Calculated properties

When Ra₂LaTaO₆ (R3̄) is calculated with derived from the RPA on formation and cohesion (on r2SCAN's orbitals), the formation energy per O atom by the RPA is -5.49 eV.
We ran r2SCAN+U on FeMoF6 (C2/m) (remark: the magnetic order is undecided) and found that its net magnetic moment is 0.08 μB per atom.
When CaSc₅Mn₃ (P1) is calculated with DFT-r2SCAN, the volume is 24.2 Å³ per atom.
When Zr₃C (P3m1) is calculated with DFT-r2SCAN, the formation energy is -0.54 eV per atom.
We ran r2SCAN+U on BeNiAlO4 (Pnma) and found that its volume is 8.3 Å³ per atom.
We ran DFT-r2SCAN on La₂Fe₂GaGe₂Si (P1) and found that its shear modulus is 59 GPa and its Young's modulus is 145 GPa.
We ran DFT-r2SCAN on Ni₂RhIn₃ (Cmmm) and found that its volume is 18.0 Å³ per atom.
We ran PBEsol+DMFT at 600 K with a fixed double counting on Ti₄Mo₂Mn₇ (R3̄m) (double counting: fixed, bands: pbesol, kelvin: 600) and found that its magnetic ions' share of the states at the poorer edge of the gap by DMFT, taken as 0 if there is no gap or a wide band sets it is 0.00 %.
When Y2CrMnC4 (Pmn21) is calculated with DFT-r2SCAN, the largest atomic moment is 2.20 μB, the magnetisation is 0.00 T, the size of the spin polarisation at Fermi level is 0.00 % and the lead of parallel spins over the best other order is -12 meV per magnetic atom.
We ran DFT-r2SCAN on BaCu3SbO5 (C2/c) and found that its density is 5.55 g/cm³, its energy above competing phases is 36 meV/atom and its cohesive energy is 4.49 eV/atom.
We ran DFT-r2SCAN on Hf₂MoMn₃ (P6₃/mmc) and found that its volume is 16.1 Å³ per atom.
We ran r2SCAN+rVV10 on La2NiSnS6 (Pmn21) and found that its volume is 20.7 Å³ per atom.